HISeZr (R3m) | r²SCAN+rVV10 | I quadrupolar coupling magnitude: 209 MHz | I NQR frequency ν_NQR (highest line): 62.6 MHz
AsI3S24 (R3m) | r²SCAN+rVV10 | I quadrupolar coupling magnitude: 1442 MHz | I NQR frequency ν_NQR (highest line): 433 MHz
La4Ga2O (lanthanum gallium oxide) (I4/mmm) | r2SCAN meta-GGA | O quadrupolar coupling magnitude: 3.18 MHz | O NQR frequency ν_NQR (highest line): 0.953 MHz
MgMnPt4Ga2 intermetallic (C2/m) | r2SCAN meta-GGA | Mn quadrupolar coupling magnitude: 6.75 MHz | Mn NQR frequency ν_NQR (highest line): 2.00 MHz | V_zz(Ga): 0.76 ×10²¹ V/m² | η_Q(Ga): 0.06 | Ga quadrupolar coupling magnitude: 3.15 MHz | Ga NQR frequency ν_NQR (highest line): 1.58 MHz
ZrIrGa intermetallic (P-62m) | r2SCAN meta-GGA | Ga quadrupolar coupling magnitude: 13.6 MHz | Ga NQR frequency ν_NQR (highest line): 6.82 MHz
CsNbWO6 (Imma) | r2SCAN meta-GGA | Nb quadrupolar coupling magnitude: 47.5 MHz | Nb NQR frequency ν_NQR (highest line): 7.75 MHz | V_zz(W): 14.6 ×10²¹ V/m² | η_Q(W): 0.52
Rb2ZnNp3O12 (rubidium zinc neptunium oxide) (C2/m) | r²SCAN+U | Zn quadrupolar coupling magnitude: 5.51 MHz | Zn NQR frequency ν_NQR (highest line): 1.58 MHz
CaMn4In8 intermetallic (I4/mmm) | r2SCAN meta-GGA | Mn quadrupolar coupling magnitude: 17.8 MHz | Mn NQR frequency ν_NQR (highest line): 5.35 MHz
BaIn3Bi3 intermetallic (R-3) | r²SCAN+rVV10 | In quadrupolar coupling magnitude: 114 MHz | In NQR frequency ν_NQR (highest line): 18.2 MHz | V_zz(Bi): -28.7 ×10²¹ V/m² | η_Q(Bi): 0.85 | Bi quadrupolar coupling magnitude: 293 MHz | Bi NQR frequency ν_NQR (highest line): 45.9 MHz
MnH2CPO6 (C2/m) | r²SCAN+U | H quadrupolar coupling magnitude: 0.204 MHz | H NQR frequency ν_NQR (highest line): 0.158 MHz | V_zz(C): 3.73 ×10²¹ V/m² | η_Q(C): 0.33 | V_zz(P): -2.58 ×10²¹ V/m² | η_Q(P): 0.49
Zr2Ta3W intermetallic (R-3m) | r2SCAN meta-GGA | Ta quadrupolar coupling magnitude: 631 MHz | Ta NQR frequency ν_NQR (highest line): 133 MHz | V_zz(W): 18.5 ×10²¹ V/m² | η_Q(W): 0.00
C16H17NO2S (P-1) | r²SCAN+rVV10 | S quadrupolar coupling magnitude: 5.11 MHz | S NQR frequency ν_NQR (highest line): 2.62 MHz
HfTi2Al2 intermetallic (P4/mbm) | r2SCAN meta-GGA | Ti quadrupolar coupling magnitude: 25.5 MHz | Ti NQR frequency ν_NQR (highest line): 5.42 MHz | V_zz(Al): 2.27 ×10²¹ V/m² | η_Q(Al): 0.04 | Al quadrupolar coupling magnitude: 8.03 MHz | Al NQR frequency ν_NQR (highest line): 2.41 MHz
KSr2NpO5 (potassium strontium neptunium oxide) (Immm) | r²SCAN+U | Sr quadrupolar coupling magnitude: 48.1 MHz | Sr NQR frequency ν_NQR (highest line): 7.72 MHz
CsCuS4 (P212121) | r²SCAN+rVV10 | Cu quadrupolar coupling magnitude: 14.6 MHz | Cu NQR frequency ν_NQR (highest line): 7.65 MHz
RbCaCeBr6 (P-31c) | r²SCAN+U | Ca quadrupolar coupling magnitude: 0.0092 MHz | Ca NQR frequency ν_NQR (highest line): 0.002 MHz | V_zz(Br): -6.78 ×10²¹ V/m² | η_Q(Br): 0.33 | Br quadrupolar coupling magnitude: 50.6 MHz | Br NQR frequency ν_NQR (highest line): 25.8 MHz
Gd3Pt2In3 intermetallic (P-62m) | r2SCAN meta-GGA | In quadrupolar coupling magnitude: 191 MHz | In NQR frequency ν_NQR (highest line): 31.2 MHz
LaScSb (lanthanum scandium antimonide) (I4/mmm) | r²SCAN+rVV10 | Sc quadrupolar coupling magnitude: 9.08 MHz | Sc NQR frequency ν_NQR (highest line): 1.92 MHz | V_zz(Sb): 1.68 ×10²¹ V/m² | η_Q(Sb): 0.00 | Sb quadrupolar coupling magnitude: 22.0 MHz | Sb NQR frequency ν_NQR (highest line): 6.61 MHz
Th6PdSb2 (thorium palladium antimonide) (P-62m) | r²SCAN+rVV10 | Sb quadrupolar coupling magnitude: 24.0 MHz | Sb NQR frequency ν_NQR (highest line): 7.19 MHz
ZrV2F8 (C2/m) | r²SCAN+U | V quadrupolar coupling magnitude: 2.60 MHz | V NQR frequency ν_NQR (highest line): 0.553 MHz
CaPdZn2 intermetallic (Cmcm) | r2SCAN meta-GGA | Pd quadrupolar coupling magnitude: 93.4 MHz | Pd NQR frequency ν_NQR (highest line): 28.0 MHz | V_zz(Zn): -1.62 ×10²¹ V/m² | η_Q(Zn): 0.97 | Zn quadrupolar coupling magnitude: 4.79 MHz | Zn NQR frequency ν_NQR (highest line): 1.27 MHz
BaCaAg2Sb2 (barium calcium silver antimonide) (P-3m1) | r²SCAN+rVV10 | Ca quadrupolar coupling magnitude: 0.315 MHz | Ca NQR frequency ν_NQR (highest line): 0.068 MHz | V_zz(Ag): 13.6 ×10²¹ V/m² | η_Q(Ag): 0.00 | V_zz(Sb): -11.9 ×10²¹ V/m² | η_Q(Sb): 0.00
CrV2O7 (chromium vanadium oxide) (Pa-3) | r²SCAN+U | V quadrupolar coupling magnitude: 2.76 MHz | V NQR frequency ν_NQR (highest line): 0.592 MHz
Hf2Ni2Sn intermetallic (P4/mbm) | r2SCAN meta-GGA | Ni quadrupolar coupling magnitude: 13.5 MHz | Ni NQR frequency ν_NQR (highest line): 6.73 MHz | V_zz(Sn): 9.74 ×10²¹ V/m² | η_Q(Sn): 0.00